First-principles data

Ca4MgPb3Ge4 (P-43m); r²SCAN (remark: doubtful: the cell and its end members may not have kept one structure); formation energy referenced to the F$\bar{4}$3m phases of CaMgGe and CaPbGe: 22.55 meV atom⁻¹